Task: estimate the transition-state theory on optB88-vdW//r²SCAN+rVV10 result for the reaction [C5H4N]* + Ru(dmbd)(CO)3 → [C5H4N]Ru(dmbd)(CO)2* + CO (Ru(dmbd)(CO)3 = tricarbonyl(2,3-dimethylbutadiene)ruthenium) at a full inhibitor layer of pyridine (bound by pyridine → C5H4N* + ½ H2; 4.7 per nm²) on bare Cu(111) (1.48 nm² cell, gas at 10 Pa) (remark: not checked against measurements; from a constrained structure, not a true saddle; with estimated vibrations).
Answer: activation energy for reaction out of the adsorbed state from the Arrhenius equation at 250 °C 2.61 eV, log10 of the rate constant from the adsorbed state in s⁻¹ at 250 °C -14.1 and log10 of the reactive sticking coefficient at 250 °C -27.4